amorphous In-Zn oxide (In:Zn = 2:1), In atom (bonded to 6 O; 2.74 Å from the defect) at an O vacancy holding two H (charge +2; as one H on metal and a hydroxyl; the missing O was bonded to 2 In and 2 Zn; nearest metals In at 2.0 Å, Zn at 2.1 Å, In at 2.7 Å, Zn at 3.3 Å and Zn at 3.4 Å) by r2SCAN (remark: such values missed their lab check, which had only other elements; a learned potential made the glass; the sign means little, as η is near 1) → ¹¹⁵In quadrupolar coupling constant C_Q -168 MHz, ηQ 0.95
amorphous InGaZnO4 (cooled at 3 K/ps), In atom (bonded to 4 O; to 5 O without the defect; 2.42 Å from the defect) at an O vacancy (charge 0; the missing O was bonded to 1 In, 1 Ga and 2 Zn; nearest metals Zn at 1.7 Å, Ga at 1.8 Å, Zn at 2.3 Å, In at 2.4 Å and Zn at 2.9 Å) by LAK on r²SCAN geometries (remark: such values missed their lab check, which had only other elements; a learned potential made the glass; the sign means little, as η is near 1) → ¹¹⁵In quadrupolar coupling constant C_Q 209 MHz
indium gallium oxide (amorphous, 3 In per 1 Ga), In atom (bonded to 6 O; to 5 O without the defect; 3.92 Å from the defect) at an O vacancy (charge 0; the missing O was bonded to 2 In and 1 Ga; nearest metals Ga at 1.6 Å, In at 2.0 Å, In at 2.6 Å, In at 2.9 Å and In at 3.7 Å) by HSE06 on r²SCAN geometries (remark: such values missed their lab check, which had only other elements; a learned potential made the glass) → ¹¹⁵In quadrupolar coupling constant C_Q 121 MHz
amorphous In-Zn oxide (In:Zn = 1:1), In atom (bonded to 6 O at 2.15 to 2.39 Å), defect-free, quenched sample 1 by r2SCAN (remark: such values missed their lab check, which had only other elements; a learned potential made the glass) → ¹¹⁵In quadrupolar coupling constant C_Q 146 MHz, ηQ 0.42
amorphous In-Ga oxide (In:Ga = 1:5), In atom (bonded to 6 O; 3.91 Å from the defect) at an O vacancy holding one H (charge +1; as H on metal; the missing O was bonded to 3 Ga; nearest metals Ga at 1.8 Å, Ga at 1.8 Å, Ga at 2.2 Å, Ga at 3.5 Å and Ga at 3.9 Å) by r2SCAN (remark: such values missed their lab check, which had only other elements; a learned potential made the glass; the sign means little, as η is near 1) → ¹¹⁵In quadrupolar coupling constant C_Q 123 MHz, ηQ 0.90
amorphous In-Ga-Zn oxide (In:Ga:Zn = 4:1:1), In atom (bonded to 5 O and 1 H; to 5 O without the defect; 2.23 Å from the defect) at an O vacancy holding two H (charge 0; as two H on metals; the missing O was bonded to 4 In; nearest metals In at 2.2 Å, In at 2.2 Å, In at 2.2 Å, In at 2.3 Å and In at 3.7 Å) by r2SCAN (remark: such values missed their lab check, which had only other elements; a learned potential made the glass; includes a lasting rearrangement of the glass; the sign means little, as η is near 1) → ¹¹⁵In quadrupolar coupling constant C_Q 209 MHz, ηQ 1
amorphous In-Ga-Zn oxide (In:Ga:Zn = 2:1:1), In atom (bonded to 5 O; 3.79 Å from the defect) at interstitial H (charge -1; as a hydroxyl; nearest metals Ga at 2.4 Å, In at 2.7 Å, In at 2.7 Å, In at 2.8 Å and In at 2.8 Å) by r2SCAN (remark: such values missed their lab check, which had only other elements; a learned potential made the glass; metals trap two of the electrons, and in HSE06 such forms are almost never as stable as charge +1) → ¹¹⁵In quadrupolar coupling constant C_Q 251 MHz, ηQ 0.34
indium zinc oxide (amorphous, 1 In per 2 Zn), In atom (bonded to 5 O at 2.11 to 2.25 Å), pristine, quenched model 1 by LAK on r²SCAN geometries (remark: such values missed their lab check, which had only other elements; a learned potential made the glass) → ¹¹⁵In quadrupolar coupling constant C_Q 255 MHz
amorphous In-Ga-Zn oxide (In:Ga:Zn = 4:2:3), In atom (neighbours O at 2.05, 2.07, 2.13 and 2.14 Å; H at 2.00 Å; nearest metal In at 3.30 Å; 2.0 Å from the defect) at interstitial H (charge -1; as H on metal; nearest metals In at 2.0 Å, In at 2.0 Å, In at 2.3 Å, Zn at 3.0 Å and Zn at 3.0 Å) by HSE06 on r²SCAN geometries (remark: such values missed their lab check, which had only other elements; a learned potential made the glass; usually not the lowest form at this charge; includes a lasting rearrangement of the glass) → ¹¹⁵In quadrupolar coupling constant C_Q -235 MHz, ηQ 0.37
indium gallium oxide (amorphous, 1 In per 1 Ga), In atom (bonded to 5 O at 2.04 to 2.25 Å), pristine, quenched model 4 by HSE06 on r²SCAN geometries (remark: such values missed their lab check, which had only other elements; a learned potential made the glass) → ¹¹⁵In quadrupolar coupling constant C_Q -359 MHz
amorphous In-Ga-Zn oxide (In:Ga:Zn = 5:1:3), In atom (bonded to 5 O; 2.69 Å from the defect) at an O vacancy (charge +2; the missing O was bonded to 3 In and 1 Zn; nearest metals In at 2.3 Å, In at 2.7 Å, Zn at 2.7 Å, In at 2.8 Å and In at 3.4 Å) by HSE06 on r²SCAN geometries (remark: such values missed their lab check, which had only other elements; a learned potential made the glass; includes a lasting rearrangement of the glass) → ¹¹⁵In quadrupolar coupling constant C_Q -120 MHz
amorphous multicomponent oxide with In, Ga and Zn cations in a mole ratio of 1:1:2, In atom (with a share of the trapped electrons; neighbours O at 2.13, 2.15, 2.19 and 2.31 Å; nearest metal Zn at 2.72 Å; 4.12 Å from the defect) at interstitial H (charge -1; as a hydroxyl; nearest metals Zn at 2.5 Å, In at 2.6 Å, Zn at 2.6 Å, Zn at 2.9 Å and Zn at 3.0 Å) by HSE06 on r²SCAN geometries (remark: such values missed their lab check, which had only other elements; a learned potential made the glass; it may ionize in a larger cell; metals trap two of the electrons, and in HSE06 such forms are almost never as stable as charge +1; includes a lasting rearrangement of the glass) → ¹¹⁵In quadrupolar coupling constant C_Q -317 MHz, ηQ 0.33
amorphous In2O3, In atom (bonded to 4 O at 2.02 to 2.15 Å), defect-free, quenched sample 2 by HSE06 on r²SCAN geometries (remark: such values missed their lab check, which had only other elements; a learned potential made the glass) → ¹¹⁵In quadrupolar coupling constant C_Q 202 MHz
amorphous multicomponent oxide with In, Ga and Zn cations in a mole ratio of 3:1:1, In atom (bonded to 5 O; to 6 O without the defect; 2.45 Å from the defect) at an O vacancy holding two H (charge +2; as one H on metal and a hydroxyl; the missing O was bonded to 2 In and 2 Zn; nearest metals In at 2.0 Å, Zn at 2.2 Å, In at 2.4 Å, Zn at 2.7 Å and Zn at 3.1 Å) by LAK on r²SCAN geometries (remark: such values missed their lab check, which had only other elements; a learned potential made the glass) → ¹¹⁵In quadrupolar coupling constant C_Q 294 MHz
amorphous In-Ga-Zn oxide (In:Ga:Zn = 3:1:2), In atom (bonded to 6 O; 2.53 Å from the defect) at an O vacancy holding two H (charge +2; as one H on metal and a hydroxyl; the missing O was bonded to 2 In and 1 Ga; nearest metals Ga at 1.8 Å, In at 2.2 Å, In at 2.4 Å, Ga at 3.4 Å and Zn at 3.5 Å) by r2SCAN (remark: such values missed their lab check, which had only other elements; a learned potential made the glass) → ¹¹⁵In quadrupolar coupling constant C_Q 195 MHz, ηQ 0.08
amorphous multicomponent oxide with In, Ga and Zn cations in a mole ratio of 5:1:6, In atom (bonded to 6 O; to 5 O without the defect; 2.67 Å from the defect) at interstitial H (charge +1; as a hydroxyl; nearest metals In at 2.5 Å, In at 2.7 Å, In at 2.7 Å, Zn at 2.8 Å and Zn at 3.0 Å) by r2SCAN (remark: such values missed their lab check, which had only other elements; a learned potential made the glass; the sign means little, as η is near 1) → ¹¹⁵In quadrupolar coupling constant C_Q -162 MHz, ηQ 0.96